We ran r2SCAN+rVV10 on a freestanding ZrO2 membrane with (-111) faces and 6 cation layers, derived from the monoclinic P21/c polymorph (bare, doped with 2 Gd for Zr and 1 O vacancy per 44 Å² cell, dopants in the middle layers) (remark: not checked against measurements) and found that its E_sol (from bixbyite Gd2O3, releasing m-ZrO2) is 0.673 eV per Gd and its magnitude of the dopant-induced change in the vacuum potential step across the slab is 0.45 eV. When a free-standing (100) film of 6 cation layers cut from polar orthorhombic (Pca21) HfO2 (polar axis c, 1×2 cell, bare, doped with 2 Gd for Hf and 1 O vacancy per 51 Å² cell, dopants in the middle layers) is calculated with LDA on r2SCAN+rVV10 geometries (remark: not checked against measurements; the doped film is only metastable), the E_sol (from bixbyite Gd2O3, releasing m-HfO2) is 0.584 eV per Gd and the magnitude of the dopant-induced change in the vacuum potential step across the slab is 0.39 eV. When a freestanding (101)-oriented tetragonal Hf0.5Zr0.5O2 (P42/nmc) thin film with a thickness of 6 cation layers (indexed on a 3.6 × 3.6 × 5.2 Å cell, Hf and Zr in alternate planes, bare, doped with 2 Gd for Hf and 1 O vacancy per 45 Å² cell, dopants in the middle layers) is calculated with one-shot HSE06 on r2SCAN+rVV10 orbitals and geometries (remark: not checked against measurements; the doped film is only metastable), the E_sol (from bixbyite Gd2O3, releasing m-HfO2) is -0.258 eV per Gd.